HSEsol gives a nearest-neighbor Ag$_{Zn}$–V$_{Zn}$ pair in wurtzite zinc(II) oxide (minimum-energy configuration at every charge state) (remark: not checked against measurements) a V$_{rel}$ (q = -2, E$_F$ = VBM) of 5.3 Å3, a V$_{rel}$ (q = -2, E$_F$ = CBM) of 0.6 Å3, a dE_f/dε_∥ ((001) biaxial strain, tension positive, charge state -2, E$_F$ = E$_{VBM}$) of -63 meV/%, a lowest slope of formation energy vs. tensile strain among defect orientations, uniaxial stress along [100], charge -2, Fermi level at the valence band maximum of -23 meV/% and a max. dE_f/dε over orientations (uniaxial stress ∥ [100], tensile ε > 0, q = -2, E$_F$ = E$_{VBM}$) of -14 meV/%.